DFT results

| compound | symmetry | system | theory | result |
|---|---|---|---|---|
| Sn$_3$HfO$_8$ | C2/m | - | MVS | calculated smallest direct gap 3.057 eV |
| CoPSe | P2$_1$3 | with the lattice vectors of RhPSe | HSE06 | calculated smallest direct gap 1.982 eV |
| Rb$_2$ZrCl$_2$I$_4$ | C2/m | - | DD-r2SCANH | calculated band gap 3.98 eV |
| ordered In₀.₂₅Ga₀.₂₅Al₀.₅Sb₀.₅As₀.₅ | #8 | +2.4% [010] uniaxial strain | mTASK | calculated band gap 1.07 eV |